formula & symmetry & case & observed & theory & result \\
\hline
VTiS₃Se & Cm & - & - & r²SCAN+rVV10 & crystal density 3.947 g/cm^3; average nearest-neighbor distance 2.399 Å; unit-cell edge length a 13.14 Å; length of lattice vector b 3.350 Å; c-axis lattice parameter 5.838 Å; β (conventional cell) 116.2 ° \\
PtTiZr & P4/nmm & - & - & r2SCAN & crystal density 10.29 g/cm^3; average nearest-neighbor distance 2.780 Å; unit-cell edge length a 3.233 Å; c-axis lattice parameter 10.31 Å; average of the 13 shortest interatomic distances from the Pt site 2.964 Å \\
potassium niobium oxide (KNbO₃) & R-3 & - & KNbO3 (orthorhombic, Amm2): density 4.617 g/cm³ & r2SCAN & crystal density 3.933 g/cm^3; average nearest-neighbor distance 2.056 Å; unit-cell edge length a 5.456 Å; c-axis lattice parameter 17.69 Å; average of the 5 shortest interatomic distances from the K site 2.705 Å \\
TiCoCuGa & F-43m & at 4 GPa & - & r2SCAN & crystal density 8.066 g/cm^3; average nearest-neighbor distance 2.522 Å; average of the 12 shortest interatomic distances from the Cu site 2.653 Å \\
Ag₂Pd₃Ni₅ & C2 & - & - & r2SCAN & crystal density 10.24 g/cm^3; average nearest-neighbor distance 2.600 Å; unit-cell edge length a 4.564 Å; length of lattice vector b 13.56 Å; c-axis lattice parameter 4.562 Å; β (conventional cell) 107.8 ° \\
Mg4SSe3 & Pm-3m & -0.8% uniaxial strain along [110] & - & r2SCAN & crystal density 3.879 g/cm^3; average nearest-neighbor distance 2.691 Å; shortest Mg–neighbor distance in the first coordination shell 2.691 Å; longest Mg–X distance (X = first-shell neighbor) 2.705 Å; strain averaged over the two transverse directions 0.170 % \\
RhIrNb₆ & Pm-3 & - & - & r2SCAN & crystal density 10.38 g/cm^3; average nearest-neighbor distance 2.646 Å; unit-cell edge length a 5.147 Å; mean nearest-neighbour (NN) distance of rhodium for a coordination number of 12 2.878 Å; mean nearest-neighbour (NN) distance of iridium for a coordination number of 12 2.876 Å \\
Pt₃Zr₃Ge₂C & I-4m2 & - & - & r2SCAN & crystal density 10.09 g/cm^3; average nearest-neighbor distance 2.596 Å; unit-cell edge length a 4.343 Å; c-axis lattice parameter 17.74 Å; average first-shell bond length around the Zr site 2.830 Å \\